DFT results

r²SCAN run on SrTa2N4 (space group Cmcm, #63) finished: formation energy = -1.31 eV/atom
r²SCAN run on Mn2Pd5Sn (space group Pbam, #55) finished: net magnetic moment = 0.00 μB/atom